LDA (VWN) run on Cu3Au-type Pt3In, Rh-on-In substitution, site fraction 1/8 finished: density of states within about 0.4 eV of the Fermi level = 0.872 states/eV per atom
DFT-r2SCAN run on Ti3TaCu2 (space group P4/mmm) (remark: doubtful: this method may have relaxed the cell to another structure than the given one) finished: density of states within about 0.4 eV of the Fermi level = 1.103 states/eV per atom, shear modulus (Hill average) = 28.02 GPa, Young's modulus (Hill average) = 78.95 GPa, elastic constant C11 = 184.2 GPa, elastic constant C12 = 102.0 GPa, elastic constant C13 = 145.6 GPa
TM run on Mg4La2IrCu (space group Amm2), neutral Mg vacancy (next to 2 Cu, 1 Ir, 5 La and 4 Mg), 24-atom cell finished: density of states within about 0.4 eV of the Fermi level = 0.648 states/eV per atom
DFT-HSE06 run on In4Se3S2 (space group C2/m), Zn substituting for In (next to 3 S and 3 Se), 1 in 12 finished: density of states within about 0.4 eV of the Fermi level = 0.178 states/eV per atom
DFT-r2SCAN run on Y5SnTe4 (space group I4/m) finished: density of states within about 0.4 eV of the Fermi level = 0.463 states/eV per atom
TASK run on BaMnGa2Ge (space group P2/m), Cd substituting for Ga, 1 in 12 finished: density of states within about 0.4 eV of the Fermi level = 0.351 states/eV per atom
DFT-r2SCAN run on AlB2-type ZrB2, La-on-Zr substitution, site fraction 1/8 finished: density of states within about 0.4 eV of the Fermi level = 0.120 states/eV per atom
GAM run on Nb6NiAu (space group Pm-3), neutral Ni antisite on the Nb site, periodic cell with 32 atoms finished: density of states within about 0.4 eV of the Fermi level = 1.149 states/eV per atom
SCAN run on alpha-LiBi, Sb-on-Bi substitution, site fraction 1/16 finished: density of states within about 0.4 eV of the Fermi level = 0.321 states/eV per atom
DFT-r2SCAN run on La5AgSn2 (space group I4/mmm), Zn-on-Ag substitution, site fraction 1/4 finished: density of states within about 0.4 eV of the Fermi level = 1.018 states/eV per atom
DFT-HSE06 run on LaAg9Zn3 (space group P-1), neutral vacancy on the Zn sublattice (next to 10 Ag), periodic cell with 26 atoms finished: density of states within about 0.4 eV of the Fermi level = 0.328 states/eV per atom
HISS run on AgAl (space group Fmm2), Pb-on-Ag substitution (site 2 of 4), site fraction 1/12 finished: density of states within about 0.4 eV of the Fermi level = 0.314 states/eV per atom
r2SCAN+SOC run on α-Ta2C finished: density of states within about 0.4 eV of the Fermi level = 0.217 states/eV per atom
DFT-HSE06 run on TiTaW2Co12 (space group Amm2), Zr-on-W substitution (site 1 of 2), site fraction 1/4 finished: density of states within about 0.4 eV of the Fermi level = 0.378 states/eV per atom
AM05 run on CaMg6Zn6 (space group P6/mmm), Pb-on-Mg substitution (15-fold site), site fraction 1/18 finished: density of states within about 0.4 eV of the Fermi level = 0.334 states/eV per atom
TM run on Ta4CdRh11 (space group Ama2), far pair finished: density of states within about 0.4 eV of the Fermi level = 0.568 states/eV per atom
HISS run on VHf4TaC6 (space group P1) finished: density of states within about 0.4 eV of the Fermi level = 0.217 states/eV per atom
DFT-HSE06 run on SrCa2Cu3O6 (space group C2/m) finished: density of states within about 0.4 eV of the Fermi level = 0.146 states/eV per atom, highest zone-centre vibration of the computed cell = 564.8 cm⁻¹, energy of mixing from SrCuO2 and CaCuO2 in the P4/mmm structure = 8.661 meV/atom
DFT-PBEsol run on β-MoGe2 (space group I4/mmm) finished: density of states within about 0.4 eV of the Fermi level = 0.252 states/eV per atom
r2SCAN+D3(BJ) run on TiRh4Zn2Ge (space group P4/mmm) finished: density of states within about 0.4 eV of the Fermi level = 0.308 states/eV per atom
DFT-HSE06 run on PtTe (space group R-3m), V substituting for Pt, 1 in 14 finished: density of states within about 0.4 eV of the Fermi level = 0.377 states/eV per atom
DFT-HSE06 run on Y6In2NO (space group Fm-3m) finished: density of states within about 0.4 eV of the Fermi level = 0.404 states/eV per atom, shear modulus (Hill average) = 64.11 GPa, Young's modulus (Hill average) = 155.1 GPa, elastic constant C11 = 172.1 GPa, elastic constant C12 = 47.28 GPa, elastic constant C44 = 65.25 GPa
r2SCAN+rVV10 run on Ca4Ni (space group R-3m), Zn substituting for Ni, 1 in 7 finished: density of states within about 0.4 eV of the Fermi level = 0.741 states/eV per atom
DFT-HSE06 run on antiperovskite La3AlN finished: density of states within about 0.4 eV of the Fermi level = 0.416 states/eV per atom